Within r²SCAN, a HfTeO5(11-2) slab (C2/c, #15) (terminated by 2 O over O, from the bulk band edges) is found to have an electron affinity of 4.82 eV. Within HSE, a ZrVO4(010) slab (P2/c, #13) (terminated by 2 O over Zr, from the bulk band edges) is found to have an electron affinity of 4.59 eV. Within HSE, a Ba3Al4O9(010) slab (P-1, #2) (terminated by O over 2 Al, from the bulk band edges) is found to have an electron affinity of 1.09 eV. Within HSE, an ordered Hf0.5Zr0.5O2(100) slab (P21/c, #14) (terminated by O over Zr, from the bulk band edges) is found to have an electron affinity of 2.21 eV. a SrCa2Bi2(10-11) slab (P-3m1, #164) (terminated by Ca over Bi, from the bulk band edges) was studied in HSE, where its electron affinity equals 2.01 eV. In experiments on SiO2 (phase not stated), the electron affinity is 0.9 eV. Within HSE, the (001) facet of keatite (SiO2) (P43212, #96) (terminated by a half-occupied layer of O over a half-occupied layer of O, O, 3 Si, O, 2 O, 2 O, O, 3 Si, O, 2 O, 2 O, O, 3 Si, O and 2 O, from the bulk band edges) is found to have an electron affinity of 3.43 eV. an orthorhombic Ca2Si(100) slab (terminated by Ca over Ca, from the bulk band edges) was studied in r²SCAN, where its electron affinity equals 1.87 eV. a MgFe2O4(001) slab (Cmcm, #63) (terminated by MgO over O, from the bulk band edges) was studied in HSE, where its electron affinity equals 4.50 eV.